First-principles data

OH-terminated amorphous SiO$_{2}$ (4.1 OH nm⁻²), etch step (*O)3SiF + CH2F2(g) → (*O)2SiF2 + *OCH2F (CH2F2 breaking the Si-O back bond), cleavage of the 1.63 Å bond of the Si initially coordinated by F at 1.58 Å and O at 1.60, 1.61 and 1.63 Å, cell area 1.45 nm²
functional: r2SCAN+rVV10
remark: one patch of a glass that a learned potential made; one site of one small amorphous model; the reference surface relaxed to a lower form; the surface is metastable, as it has a lower form
change in the slab's outward dipole per simulation cell from the unreacted surface to the products before desorption: -0.21 e Å

H/Si(100)-(2×1) with H-Si-Si-H dimers, etch step (*O)(*Si)(*SiH)SiH + F2(g) → (*O)(*SiH)SiHF + *SiF (F2 breaking the Si-Si back bond; O inserted in one of its back bonds), periodic slab with a lateral area of 1.18 nm²
functional: r2SCAN+rVV10
change in outward dipole moment per cell after the reaction step and removal of any gaseous product, relative to the surface before the step: -0.10 e Å

β-Si3N4(0001) with 6.0 NH2 and 6.0 NH per nm², etch step (*N)SnF3 + HF(g) + H2O(g) → *NH + H2O(g) + SnF4(g) (HF breaking the last Sn-N back bond, with H2O as the proton's relay; once the site has reacted with 2 HF; Sn in place of the reacting Si atom; the site also has a dative bond to *NH; the site also has a dative bond to *NH2), 1.50 nm² cell
functional: r2SCAN+rVV10
change in outward dipole moment per cell after the reaction step and removal of any gaseous product, relative to the surface before the step: 0.67 e Å

H-terminated Ge(111) (one H per surface Ge atom), etch step (*Ge)2GeF2 + HF(g) + NH3(g) → (*Ge)GeF3 + *GeH + NH3(g) (HF breaking the Ge-Ge back bond, with NH3 as the proton's relay; once the site has reacted with 1 HF), periodic slab with a lateral area of 1.25 nm²
functional: r2SCAN+rVV10
change in outward dipole moment per cell after the reaction step and removal of any gaseous product, relative to the surface before the step: -0.17 e Å

H-covered 4H-SiC(000-1), reaction SiH4(g) + H* → SiH3* + H2(g) (exchange with a surface group; the molecule's Si atom gives one of its own H atoms to the leaving group, and takes the surface's) at a surface C atom, 0.98 nm² cell
functional: r2SCAN+rVV10
change in outward dipole moment per cell from the pre-reaction to the post-reaction surface (any gaseous product removed): -0.20 e Å

Si$_{0.5}$Ge$_{0.5}$(100)-2×1 with one H saturating the dangling bond of each dimer atom, etch step (*GeH)(*Si)2SiH + HCl(g) → (*GeH)(*Si)SiHCl + *SiH (HCl breaking the Si-Si back bond), silicon atom with starting bonds of 1.49 Å to hydrogen, 2.35 and 2.36 Å to silicon and 2.46 Å to germanium, losing the 2.36 Å bond, 1.22 nm² simulation cell
functional: r2SCAN+rVV10
remark: one random arrangement of the alloy
dipole change Δμ per cell along the outward surface normal (TS minus starting surface): -0.22 e Å
Hirshfeld charge of the reacting Cl in the TS: -0.23 e
Hirshfeld charge of the reacting H in the TS: -0.04 e
change in the slab's outward dipole per simulation cell from the unreacted surface to the products before desorption: -0.14 e Å

H-covered Si(110), neutral Sn atom on Si's site, 1.25 nm² cell
functional: r2SCAN+rVV10
change in the cell's outward dipole (with Sn in the top atomic layer, from the slab with Sn in the sixth atomic layer): 0.00 e Å
change in the cell's outward dipole (with Sn in the second atomic layer, from the slab with Sn in the sixth atomic layer): 0.02 e Å
change in the cell's outward dipole (with Sn in the third atomic layer, from the slab with Sn in the sixth atomic layer): 0.00 e Å
change in the cell's outward dipole (with Sn in the fourth atomic layer, from the slab with Sn in the sixth atomic layer): 0.00 e Å